r²SCAN+SOC gives Au$_{6}$PdMg$_{2}$ (space group C2/m, No. 12) (remark: doubtful: it includes the strain energy of another functional's geometry) a formation energy of -0.40 eV/atom.
r²SCAN+D3(BJ) predicts that PtHfS$_{3}$Se (space group Pm, No. 6) has a formation energy of -1.08 eV/atom.
DFT-r2SCAN gives NiAl$_{8}$MoTi$_{2}$ (space group P3m1, No. 156) a formation energy of -0.33 eV/atom.
HSE06+D3(BJ) predicts that an atomically thin sheet of CrV$_{2}$S$_{6}$ (space group C2/m, No. 12) (1 layer) (remark: doubtful: it includes the strain energy of another functional's geometry) has a formation energy of -0.87 eV/atom.